1. an extra Ir atom in amorphous SiOₓ with x = 1.5, charge -1, Fermi level at mid-gap, mean over cells' lowest sites: r2SCAN meta-GGA (remark: not checked against measurements; the glass is a bond-switching model) incorporation energy with respect to bulk Ir 1.18 eV, solution energy with a gas-phase Ir atom as reference -5.93 eV
2. NH2 adsorbed on Ru(0001) precovered with 2.9 CH2CHCH2 per nm², 1.02 nm² cell: rev-vdW-DF2 net charge of the adsorbed species by Bader analysis -0.38 e, work function change upon adsorption, ΔΦ -0.19 eV, top harmonic vibrational frequency of the adsorbed species 3403 cm⁻¹
3. W(NtBu)2(NMe2)2 adsorbed on bare wurtzite ZnO(10-10), coverage 0.54 per nm², intact: RPBE-D3//r²SCAN+rVV10 (remark: not checked against measurements) E_ads (negative for stable adsorption) -3.33 eV
4. gas-phase ion-pair formation e⁻ + Co(SiH3)(CO)4 → Co(SiH3)(CO)3⁻ (rearranged) + CO⁺ + e⁻: PBE0-D3(BJ)//ωB97X-D3(BJ) (remark: not checked against measurements; the double hybrid and the other functionals disagree) 0 K thermochemical limit for the reaction 13.34 eV
5. clean Cu(111), C atom (in C2H6N; bonded to 3 H and N; one of 2 alike) of the adsorbed product of the step Ta(NMe2)5 → Ta(NMe2)4* + NMe2*, coverage 1.14 per nm²: PBEsol ΔSCF on r²SCAN+rVV10 geometries (remark: its lab check passed, but had no case like this; the product may have lower forms; the hole is probably overscreened in this small cell) C 1s binding energy (referenced to the Fermi level, calibrated to one measured line) 285.26 eV
6. amorphous In-Zn oxide (In:Zn = 1:3), O atom (bonded to 1 In and 3 Zn; to 1 In and 2 Zn without the defect; 3.43 Å from the defect) at an O vacancy holding one H (charge -1; as H on metal; the missing O was bonded to 1 In and 3 Zn; nearest metals Zn at 1.9 Å, Zn at 2.0 Å, Zn at 2.1 Å, In at 2.2 Å and Zn at 3.1 Å): HSE06 on r²SCAN geometries (remark: such values missed their lab check; a learned potential made the glass; it may ionize in a larger cell; metals trap two of the electrons, and in HSE06 such forms are almost never as stable as charge +1) ¹⁷O quadrupole coupling C_Q (eQV_zz/h) 2.54 MHz
7. Zn on the Sn site with a neighbouring S vacancy in a free-standing 1T-SnS₂ monolayer: dielectric-dependent range-separated hybrid r²SCAN (remark: such values missed their lab check) (0/-) level relative to the valence band maximum 3.10 eV, (0/-) level's depth below the conduction band minimum 0.48 eV, vacuum-aligned ε(0/-1) -4.92 eV
8. CH3CCH3 adsorbed on Al-terminated NiAl(100): r²SCAN+rVV10//rev-vdW-DF2 (remark: the same calculation in rev-vdW-DF2 missed its lab check) formation energy w.r.t. CH₄(g) + H₂(g) 1.82 eV
9. Pd_3 cluster on monolayer MoSe₂, unreacted with the surface: r²SCAN+rVV10 (remark: this method missed its lab check) energy change on going from the flat-lying to the heaped or upright form 1.41 eV
10. In-Zn-O in the amorphous phase (In:Zn at. ratio 2:1), O atom (bonded to 3 In; 3.99 Å from the defect) at an O vacancy holding one H (charge -1; as H on metal; the missing O was bonded to 3 In; nearest metals In at 1.8 Å, In at 2.0 Å, In at 3.0 Å, In at 3.5 Å and Zn at 3.5 Å): LAK on r²SCAN geometries (remark: such values missed their lab check; a learned potential made the glass; it may ionize in a larger cell; metals trap two of the electrons, and in HSE06 such forms are almost never as stable as charge +1; includes a lasting rearrangement of the glass) ¹⁷O quadrupole coupling C_Q (eQV_zz/h) 5.02 MHz
11. TS of the protolysis SiH(CH₃)₂(OH)(g) + H₂O(g) → SiH(CH₃)(OH)₂(g) + CH₄(g), singlet path: ωB97X-D3(BJ) d(Si–C) of the breaking bond 2.18 angstrom, Mayer bond index of the breaking Si···C bond 0.66, d(H–O) of the breaking bond 1.22 angstrom, Mayer bond index of the breaking H···O bond 0.44, r(Si–O) for the bond being formed 1.89 angstrom, BO_Mayer(Si–O) of the forming bond 0.69
12. NH₂/NH-terminated β-Si₃N₄(0001) (6.0 and 6.0 nm⁻², respectively), reaction N-Zr(NH2)(NMe2)2* + NH3 → N-Zr(NH2)2(NMe2)* + HNMe2 (co-reactant's ligand exchange; following N-H* + Zr(NMe2)4 → N-Zr(NMe2)3* + HNMe2 and then N-Zr(NMe2)3* + NH3 → N-Zr(NH2)(NMe2)2* + HNMe2; the grafted Zr is bonded to one NH and one NH2 of the surface), 1.50 nm² cell: r²SCAN+rVV10 (remark: not checked against measurements; includes a rearrangement of the surface) initial-state adsorption energy ΔE_ads (negative if energetically favourable) -0.58 eV
13. the aqueous reaction Si(OH)3(N(CH3)(SiH3)) + H3PO4 → SiH3(NHCH3) + Si(OH)3(OP(O)(OH)2), undissociated molecules at 1 mol/L in pure water, no explicit solvent: ωB97M-V/SMD//B3LYP-D4 (remark: checked against only a few measurements) free-energy change ΔG from reactants to products at 25 °C -36.9 kJ mol⁻¹, reaction electronic energy -39.7 kJ mol⁻¹
14. Rh (space group Fm3̄m), Ir randomly substituted for Rh, 5.8 per 100 lattice sites: DFT (PBEsol) ρ_calc 13.3 g cm⁻³, ΔV/V0 vs. the defect-free crystal with equal site count (uncertainty ≥ 0.5 percentage points) 0.3 %
15. the reaction Ni(EtCp)2* → Ni(cyclo[C(CHCH3)CHCHCHCH])(EtCp)* + H* on Ni/Si-terminated NiSi(111) precovered with 2.6 N(CH3)2 per nm², 1.54 nm² cell: harmonic transition-state theory on optB88-vdW//rev-vdW-DF2 (remark: the same calculation in rev-vdW-DF2 missed its lab check on clean surfaces' barriers; may be too fast, as any rise to the separated fragments isn't counted) log10 kf(200 °C) in s⁻¹ 3.3, log10 kf(300 °C) in s⁻¹ 5.1, log10 kf(400 °C) in s⁻¹ 6.4
16. Cu substituting for Al at the coincidence interface of RuAl(110) with Ta-terminated WC-type TaN(0001), substituting on the most open Al site, one solute atom per 1.51 nm², matched at 6:10 surface cells, rotated by 24.7°, TaN strained by 1.6% and -0.5%: r2SCAN meta-GGA (remark: not checked against measurements; an idealized interface, with no sites tried inside the TaN) solute segregation energy, referenced to a substitutional site in bulk RuAl (negative values favour segregation) -0.44 eV